DFT results

When Ca2In [Pnma] is calculated with RPBE, the adsorption energy of CH3 by RPBE is 0.19 eV and the adsorption energy of H less that of CH3 by RPBE is -0.90 eV.
We ran r2SCAN on the (10-17) surface of lanthanum hafnium nitride LaHfN₂ [#166] and found that its surface energy is 1.3 J/m².
When the (130) surface of calcium zinc silicide Ca₂Zn₅Si [#63] is calculated with r2SCAN, the work function is 3.5 eV.
We ran r2SCANh on Ga3O3(AsO4) [R3m] (no spin) and found that its calculated band gap is 4.5 eV.
We ran r2SCAN+rVV10 on the (110) surface of copper magnesium gallium selenide CuMg₂GaSe₄ [#121] and found that its semilocal electron affinity is 3.95 eV and its semilocal ionisation energy is 5.55 eV.
We ran r2SCAN on interstitial P in Nb4N5 [I4/m] (remark: with one Nb atom pushed out of its site) and found that its volume that one added P atom takes up is 6.5 Å³.
We ran r2SCAN on the (100) surface of okayamalite (Ca₂SiB₂O₇) and found that its surface energy is 0.9 J/m².
We ran r2SCAN+rVV10 on the yttrium copper telluride YCuTe₂ [#12] and found that its density is 6.20 g/cm³, its energy above competing phases is 14 meV/atom and its cohesive energy is 4.43 eV/atom.
We ran r2SCAN on the calcium dysprosium manganese silicide CaDy₃Mn₄Si₄ [#99] (remark: 4f levels left out) and found that its calculated band gap is 0.0 eV.
When In₂SbTe [#123] is calculated with r2SCAN+rVV10, the shear modulus is 29 GPa and the Young's modulus is 75 GPa.
We ran r2SCAN+rVV10 on the (01-2) surface of silver tin selenide Ag₄SnSe₅ [#2] and found that its work function is 5.5 eV.
When GeNb₂O₆ [#15] is calculated with HSE06, the calculated least direct gap is 2.95 eV, the calculated band gap with spin-orbit coupling is 2.88 eV, the density is 5.18 g/cm³ and the energy above competing phases is 38 meV/atom.